Q: What does HSE06 hybrid DFT give for Sb on Zn's site in wurtzite ZnO (P63mc) (charge +2, spin 1/2, about C3v symmetry) (remark: this charge is never the stable one)?
A: The sum of O atomic spin populations is 0.71 electrons, the sum of Sb atomic spin populations is 0.23 electrons and the sum of Zn atomic spin populations is 0.06 electrons.

Task: estimate the DD-PBE0 on HSE06 geometries result for vanadium (V, which isn't a vacancy) on Si's site in alpha-quartz SiO2 (P3221) (charge 0, spin 1/2, about C2 symmetry).
Answer: sum of O atomic spin populations 0.06 electrons, sum of Si atomic spin populations 0.01 electrons and sum of V atomic spin populations 0.93 electrons

Q: What does DD-PBE0 on HSE06 geometries give for a vacancy of Y in cubic Y2O3 (Ia-3) (charge 0, spin 1/2, on the Y site with 6 O at a mean 2.28 Å, about C2 symmetry)?
A: The sum of O atomic spin populations is 1.00 electrons and the sum of Y atomic spin populations is 0.00 electrons.

Q: What does r2SCAN on HSE06 geometries give for an oxygen–zirconium divacancy (VO–VZr) in monoclinic zirconium oxide (P2₁/c, monoclinic) (S = 1/2 center of charge -1 and roughly C1 symmetry, on the O site coordinated by 3 Zr at 2.09 Å on average) (remark: this charge is never the stable one)?
A: The sum of O atomic spin populations is 1.03 electrons and the sum of Zr atomic spin populations is -0.03 electrons.

Task: estimate the DD-PBE0 on HSE06 geometries result for a Pt–O defect pair (Pt(Si)–Oᵢ) in silicon (net charge -1, electron spin 1/2, roughly Cs local symmetry) (remark: sensitive to the k-mesh).
Answer: sum of O atomic spin populations 0.00 electrons, sum of Pt atomic spin populations 0.20 electrons and sum of Si atomic spin populations 0.80 electrons